{"formula": "GaAs", "sg": "F-43m", "case": "under a constant hydrostatic pressure of 4 GPa, in tension along [100], other stresses relaxed, stress and strain counted from the hydrostatic state", "xc": "r²SCAN", "length of the most stretched Ga–As bond at 27.5% tensile strain [angstrom]": 2.569, "length of the most stretched Ga–As bond at 30% tensile strain [angstrom]": 2.585, "length of the most stretched Ga–As bond at 32.5% tensile strain [angstrom]": 2.598}